Simulation summary

compound & symmetry & functional & inverse screening radius [Å⁻¹] \\
\hline
Na$_{4}$CdO$_{3}$ & Imm2 & a fit to the RPA's screening (on r2SCAN's bands) & 1.20 \\
Nowotny–Juza LiCdP & - & a fit to the RPA's screening (on r2SCAN's bands) & 1.21 \\
ZnBeBPN$_{4}$ & I$\bar{4}$ & a fit to the RPA's screening (on r2SCAN's bands) & 1.53 \\
K$_{4}$CdO$_{3}$ & Imm2 & a fit to the RPA's screening (on r2SCAN's bands) & 1.26 \\
YAsO4 & Cmcm & a fit to the RPA's screening (on r2SCAN's bands) & 1.37 \\
Ba$_{2}$Sr$_{3}$(BO$_{3}$)$_{3}$Cl & C222$_{1}$ & a fit to the RPA's screening (on r2SCAN's bands) & 1.37 \\
Mg$_{3}$MoN$_{4}$ & P2/c & a fit to the RPA's screening (on r2SCAN's bands) & 1.40 \\
MgSe & I4$_{1}$md & a fit to the RPA's screening (on r2SCAN's bands) & 1.04 \\
NbO$_{2}$F & P4mm & a fit to the RPA's screening (on r2SCAN's bands) & 1.16 \\
AgI & F-43m & a fit to the RPA's screening (on r2SCAN's bands) & 1.17 \\
Rb$_{3}$Y$_{2}$(AsO$_{4}$)$_{3}$ & C2 & a fit to the RPA's screening (on r2SCAN's bands) & 1.36 \\
AlVO4-type AlPO4 & P-1 & a fit to the RPA's screening (on r2SCAN's bands) & 1.47 \\
B$_{3}$NO$_{6}$ & C2 & a fit to the RPA's screening (on r2SCAN's bands) & 1.20 \\
AlPS$_{4}$ & P$\bar{4}$2c & a fit to the RPA's screening (on r2SCAN's bands) & 1.22 \\
NbPO$_{5}$ & C2/c & a fit to the RPA's screening (on r2SCAN's bands) & 1.40 \\
Ga$_{2}$O$_{3}$ & Im$\bar{3}$m & a fit to the RPA's screening (on r2SCAN's bands) & 1.42 \\